tetragonal SnSi3 (I-42d) by LDA (remark: doubtful: the cell and its end members may not have kept one structure) -> ΔE_mix vs. I41/amd Sn and I41/amd Si 117.9 meV per atom